KLaHf$_{2}$O$_{6}$ (No. 25) / SevenNet-0+D3(BJ) (machine-learned potential) / shear modulus (Hill average) 81.78 GPa / Young's modulus (Hill average) 208.1 GPa / highest zone-centre vibration of the computed cell 766.8 cm⁻¹ / Poisson's ratio (Hill average) 0.272 / longitudinal speed of sound in a polycrystal 5.877 km/s / transverse speed of sound in a polycrystal 3.289 km/s
GeSb$_{2}$Te$_{4}$, 2D form, bilayer, one layer rotated by 180°, Te directly above Sb / rev-vdW-DF2 (remark: doubtful) / work function 4.39 eV
In2GaAlO6 (R3) / SevenNet-0 (machine-learned potential) / volume 11.1 Å³/atom
Zr$_{3}$Nb$_{3}$Hg$_{2}$ (No. 150), 3/3 SL / SevenNet-0 (machine-learned potential) / bulk modulus 111 GPa
PdPtGe$_{2}$ (No. 14), 2/2 SL / optB88-vdW / density of states within about 0.4 eV of the Fermi level 0.308 states/eV per atom
ErAu (No. 63) / DFT (PBEsol) / density of states within about 0.4 eV of the Fermi level 2.928 states/eV per atom / spin polarisation near the Fermi level -80.93 % / largest spin moment on one atom 2.489 μB
rock-salt TiN (Fm-3m) / vdW-DF-cx / density of states within about 0.4 eV of the Fermi level 0.415 states/eV per atom
WO2, sheet, two layers, turned 180°, O over a hollow / PBE0@PBE / calculated smallest direct gap 3.109 eV